We ran LDA on ordered Ti0.5Zr0.5S2 (P3m1) (+1.5% uniaxial strain along [11-20]) (remark: without LO-TO splitting) and found that its maximum zone-center phonon frequency (no LO-TO splitting) is 368 cm-1. We ran SevenNet-l3i5 (machine-learned potential) on Al4P3N (P-43m) (remark: without LO-TO splitting) and found that its maximum zone-center phonon frequency (no LO-TO splitting) is 488 cm-1.